{"formula": "Ir(C2H4)2Cp adsorbed on Ir(111) precovered with 5.0 O per nm²", "case": "cell cross-section 1.61 nm^2", "xc": "r²SCAN+rVV10//rev-vdW-DF2", "remark": "the same calculation in rev-vdW-DF2 missed its lab check on clean surfaces", "formation energy (against Ir(C2H4)2Cp(g)) [eV]": -1.39, "shift in adsorption energy vs. the clean surface (positive if weaker) [eV]": 0.01}